- La8Zn2Si (C2/m): r2SCAN meta-GGA states at the Fermi level per eV per atom of its element (La 5d) 0.99, states at the Fermi level per eV per atom of its element (La 4f) 0.12, states at the Fermi level per eV per atom of its element (Zn 3d) 0.016, states at the Fermi level per eV per atom of its element (Si 3p) 0.26
- Ruddlesden-Popper Sr<sub>2</sub>MnO<sub>4</sub>: GW (G₀W₀@r²SCAN) calculated band gap 2.6 eV
- NiPdGaAl (P4mm): r2SCAN meta-GGA unscreened plasma energy of free electrons 7.28 eV, least unscreened plasma energy over polarisations 7.06 eV, lowest plasmon 17.66 eV, plasmonic quality −ε1/ε2 at 633 nm 0.24, sunlight absorbed by an opaque piece 36 %, daylight through a 10 nm film 45 %
- Sc<sub>4</sub>Ni<sub>2</sub>RuGa (R-3m): r2SCAN meta-GGA resistivity times mean free path along worst axis 15.9 ×10⁻¹⁶ Ω m², spin polarisation of current -11 %
- Sr2Pd3AuAs4 (P-4m2): r2SCAN meta-GGA width of hyperbolic range 0.00 eV, mean interband ε2 from 800 to 2500 nm 38
- Sc<sub>3</sub>Au<sub>4</sub>Ga<sub>2</sub> (C2/m): r2SCAN meta-GGA states at Fermi level with spin-orbit coupling 0.43 per eV per atom
- Sr2Ag4Zn3Al (P-4m2): r2SCAN meta-GGA formation energy -0.2 eV/atom
- Ba3SbAs (P21/c): r²SCAN+rVV10 bulk modulus 28 GPa
- half-Heusler ThNiSn: r2SCAN meta-GGA nearest neighbours (Ni–Sn) 2.84 Å, nearest neighbours (Th–Ni) 2.84 Å
- LiNpTiS4 (Imma): r2SCAN meta-GGA mean Bader charge (Li) 0.90 e, mean Bader charge (Np) 1.95 e, mean Bader charge (Ti) 1.84 e, mean Bader charge (S) -1.17 e
- YZr<sub>2</sub>Zn<sub>9</sub> (R-3m): r2SCAN meta-GGA states at the Fermi level per eV per atom of its element (Y 4d) 0.81, states at the Fermi level per eV per atom of its element (Zr 4d) 1.14, states at the Fermi level per eV per atom of its element (Zn 3d) 0.012
- La2NiPt3As4 (P-4m2): r2SCAN meta-GGA absorption of a small sphere in water (400 to 700 nm) 16 μm²/μm³, absorption of a small sphere in water (700 to 1350 nm) 7.4 μm²/μm³
- BiSbS3 (C2/m): r²SCAN+rVV10 electrons per atom (filled shells, S 3p) 4.6, band centre from the valence band top (filled shells, S 3p) -2.74 eV
- ZrCuAl<sub>2</sub> (P4/mmm): r2SCAN meta-GGA states at the Fermi level 0.36 per eV per atom
- BaPdPtO6 (P312): HSE06 hybrid DFT sizes of the largest moments within atomic spheres (Pt) 0.52 μB, sizes of the largest moments within atomic spheres (O) 0.19 μB
- Cu<sub>2</sub>CoTe<sub>3</sub> (C2/m): HSE06 hybrid DFT calculated band gap 0.0 eV
- Ca<sub>2</sub>AlMoO<sub>6</sub> (P2<sub>1</sub>/c): r²SCAN+U mean spins with what they induce (Mo) 1 μB
- YSc<sub>2</sub>Ru (P4/mmm): r2SCAN meta-GGA reflectance (450 nm) 48 %, reflectance (550 nm) 50 %, reflectance (633 nm) 49 %, reflectance (650 nm) 50 %
- Ce<sub>2</sub>Ir<sub>2</sub>Pb (P4/mbm): r2SCAN meta-GGA electrons per atom (filled shells, Ce 5d) 2.4, band centre from the Fermi level (filled shells, Ce 5d) -2.86 eV, electrons per atom (filled shells, Ce 4f) 1.1, band centre from the Fermi level (filled shells, Ce 4f) -1.15 eV, electrons per atom (filled shells, Ir 5d) 7.9, band centre from the Fermi level (filled shells, Ir 5d) -2.58 eV
- ZnSeO4·H2O (C2/c): r²SCAN+SOC r2SCAN gap with the coupling 3.68 eV
- Tl<sub>2</sub>ThSnS<sub>4</sub> (P2/m): r²SCAN+rVV10 hole mass (at 18° from [101]) 0.24 m_e, hole mass (along b) 0.27 m_e, hole mass (at 14° from [10−1]) 1.4 m_e
- Fe₂UP₂ (I4/mmm, #139): r2SCAN meta-GGA magnetisation 0.18 T, spin polarisation at Fermi level -46 %
- Fe<sub>2</sub>Pt (P6<sub>3</sub>/mmc): r2SCAN meta-GGA formation energy -0.1 eV/atom
- Cu₂CeGe₂ (I4/mmm, #139): r2SCAN meta-GGA log moment slope with log volume 0.78, hydrostatic bulk modulus 101 GPa